Calculated properties

| compound | space group | system | functional | result |
|---|---|---|---|---|
| tetragonal CaScSb | I4/mmm | antimony-121 Mössbauer spectra | r2SCAN+rVV10 | Sb Mössbauer shift δ (w.r.t. InSb) 1.84 mm/s; e²qQ for Sb 0.14 mm/s; principal component of the electric field gradient at the antimony site -0.32 ×10²¹ V/m²; EFG asymmetry parameter η at the Sb site 0.00 |
| monoclinic HfSbS | C2/m | antimony-121 Mössbauer spectra | DFT-r2SCAN | Sb Mössbauer shift δ (w.r.t. InSb) -0.82 mm/s; e²qQ for Sb 10.81 mm/s; principal component of the electric field gradient at the antimony site -24.7 ×10²¹ V/m²; EFG asymmetry parameter η at the Sb site 0.73 |
| Sb2TeSe2 | R-3m | 121Sb Mössbauer spectrum | r2SCAN+rVV10 | Sb Mössbauer shift δ (w.r.t. InSb) -6.76 mm/s; e²qQ for Sb 0.00 mm/s; principal component of the electric field gradient at the antimony site -0.008 ×10²¹ V/m²; EFG asymmetry parameter η at the Sb site 0.00 |
| Fr4InSbCl12 | P4/mmm | 121Sb Mössbauer spectrum | r2SCAN+rVV10 | Sb Mössbauer shift δ (w.r.t. InSb) 4.59 mm/s; e²qQ for Sb 0.35 mm/s; principal component of the electric field gradient at the antimony site -0.79 ×10²¹ V/m²; EFG asymmetry parameter η at the Sb site 0.00 |
| CsSbF6 | R-3m | 121Sb Mössbauer spectrum | DFT-r2SCAN | Sb Mössbauer shift δ (w.r.t. InSb) 9.98 mm/s; e²qQ for Sb 0.62 mm/s; principal component of the electric field gradient at the antimony site -1.41 ×10²¹ V/m²; EFG asymmetry parameter η at the Sb site 0.00 |
| monoclinic Ba2Pd6PtSb | C2/m | antimony-121 Mössbauer spectra | DFT-r2SCAN | Sb Mössbauer shift δ (w.r.t. InSb) 1.77 mm/s; e²qQ for Sb 6.50 mm/s; principal component of the electric field gradient at the antimony site -14.8 ×10²¹ V/m²; EFG asymmetry parameter η at the Sb site 0.42 |
| monoclinic Ba6Sb2I3Cl | C2/m | antimony-121 Mössbauer spectra | r2SCAN+rVV10 | Sb Mössbauer shift δ (w.r.t. InSb) 1.09 mm/s; e²qQ for Sb 1.50 mm/s; principal component of the electric field gradient at the antimony site -3.42 ×10²¹ V/m²; EFG asymmetry parameter η at the Sb site 0.60 |
| tetragonal Nb5ZnSb2 | I4/mcm | antimony-121 Mössbauer spectra | DFT-r2SCAN | Sb Mössbauer shift δ (w.r.t. InSb) 2.66 mm/s; e²qQ for Sb -5.91 mm/s; principal component of the electric field gradient at the antimony site 13.5 ×10²¹ V/m²; EFG asymmetry parameter η at the Sb site 0.31 |
| cubic CaCu3Fe2Sb2O12 | Pn-3 | antimony-121 Mössbauer spectra | DFT-r2SCAN | Sb Mössbauer shift δ (w.r.t. InSb) 7.93 mm/s; e²qQ for Sb 0.57 mm/s; principal component of the electric field gradient at the antimony site -1.30 ×10²¹ V/m²; EFG asymmetry parameter η at the Sb site 0.00 |
| monoclinic CsInSb | C2/m | antimony-121 Mössbauer spectra | r2SCAN+rVV10 | Sb Mössbauer shift δ (w.r.t. InSb) 0.04 mm/s; e²qQ for Sb 5.63 mm/s; principal component of the electric field gradient at the antimony site -12.8 ×10²¹ V/m²; EFG asymmetry parameter η at the Sb site 0.02 |
| hexagonal Ni2SbTe | P-6m2 | antimony-121 Mössbauer spectra | DFT-r2SCAN | Sb Mössbauer shift δ (w.r.t. InSb) -0.51 mm/s; e²qQ for Sb -4.61 mm/s; principal component of the electric field gradient at the antimony site 10.5 ×10²¹ V/m²; EFG asymmetry parameter η at the Sb site 0.00 |
| triclinic SbPO2F6 | P-1 | antimony-121 Mössbauer spectra | r2SCAN+rVV10 | Sb Mössbauer shift δ (w.r.t. InSb) 9.82 mm/s; e²qQ for Sb 3.06 mm/s; principal component of the electric field gradient at the antimony site -6.99 ×10²¹ V/m²; EFG asymmetry parameter η at the Sb site 0.71 |
| tetragonal LaNiRhSbP | P4/nmm | antimony-121 Mössbauer spectra | DFT-r2SCAN | Sb Mössbauer shift δ (w.r.t. InSb) 1.98 mm/s |
| monoclinic SbP5O15 | P2_1/m | antimony-121 Mössbauer spectra | r2SCAN+rVV10 | Sb Mössbauer shift δ (w.r.t. InSb) 9.52 mm/s; e²qQ for Sb 7.57 mm/s; principal component of the electric field gradient at the antimony site -17.3 ×10²¹ V/m²; EFG asymmetry parameter η at the Sb site 0.31 |
| CrSnSbO6 | P-31c | 121Sb Mössbauer spectrum | DFT-r2SCAN | Sb Mössbauer shift δ (w.r.t. InSb) 7.97 mm/s; e²qQ for Sb -1.55 mm/s; principal component of the electric field gradient at the antimony site 3.54 ×10²¹ V/m²; EFG asymmetry parameter η at the Sb site 0.00 |
| trigonal BaGaSb | P3m1 | antimony-121 Mössbauer spectra | r2SCAN+rVV10 | Sb Mössbauer shift δ (w.r.t. InSb) 0.41 mm/s; e²qQ for Sb 4.86 mm/s; principal component of the electric field gradient at the antimony site -11.1 ×10²¹ V/m²; EFG asymmetry parameter η at the Sb site 0.00 |
| orthorhombic FeSbS | Pbca | antimony-121 Mössbauer spectra | DFT-r2SCAN | Sb Mössbauer shift δ (w.r.t. InSb) -0.95 mm/s; e²qQ for Sb -15.61 mm/s; principal component of the electric field gradient at the antimony site 35.6 ×10²¹ V/m²; EFG asymmetry parameter η at the Sb site 0.18 |
| Hf2ZrSb | Cmcm | 121Sb Mössbauer spectrum | DFT-r2SCAN | Sb Mössbauer shift δ (w.r.t. InSb) 2.40 mm/s; e²qQ for Sb 1.43 mm/s; principal component of the electric field gradient at the antimony site -3.25 ×10²¹ V/m²; EFG asymmetry parameter η at the Sb site 0.02 |
| monoclinic Ag2SbCl8 | C2/m | antimony-121 Mössbauer spectra | r2SCAN+rVV10 | Sb Mössbauer shift δ (w.r.t. InSb) 3.10 mm/s; e²qQ for Sb 1.11 mm/s; principal component of the electric field gradient at the antimony site -2.53 ×10²¹ V/m²; EFG asymmetry parameter η at the Sb site 0.80 |
| monoclinic RhSbBr6 | C2 | antimony-121 Mössbauer spectra | r2SCAN+rVV10 | Sb Mössbauer shift δ (w.r.t. InSb) -9.80 mm/s; e²qQ for Sb -1.62 mm/s; principal component of the electric field gradient at the antimony site 3.70 ×10²¹ V/m²; EFG asymmetry parameter η at the Sb site 0.20 |
| orthorhombic Na3Ba2EuBiSb2 | Amm2 | antimony-121 Mössbauer spectra | r2SCAN+rVV10 | Sb Mössbauer shift δ (w.r.t. InSb) 1.30 mm/s; e²qQ for Sb 1.21 mm/s; principal component of the electric field gradient at the antimony site -2.75 ×10²¹ V/m²; EFG asymmetry parameter η at the Sb site 0.86 |
| tetragonal La3SbN | P4/mbm | antimony-121 Mössbauer spectra | r2SCAN+rVV10 | Sb Mössbauer shift δ (w.r.t. InSb) 1.58 mm/s; e²qQ for Sb -1.65 mm/s; principal component of the electric field gradient at the antimony site 3.77 ×10²¹ V/m²; EFG asymmetry parameter η at the Sb site 0.38 |
| Sr2Ca2SbAsO | I4mm | 121Sb Mössbauer spectrum | r2SCAN+rVV10 | Sb Mössbauer shift δ (w.r.t. InSb) 1.83 mm/s; e²qQ for Sb -0.29 mm/s; principal component of the electric field gradient at the antimony site 0.66 ×10²¹ V/m²; EFG asymmetry parameter η at the Sb site 0.00 |
| monoclinic Sr2Au2Sb | C2/m | antimony-121 Mössbauer spectra | r2SCAN+rVV10 | Sb Mössbauer shift δ (w.r.t. InSb) 0.95 mm/s; e²qQ for Sb 6.86 mm/s; principal component of the electric field gradient at the antimony site -15.7 ×10²¹ V/m²; EFG asymmetry parameter η at the Sb site 0.47 |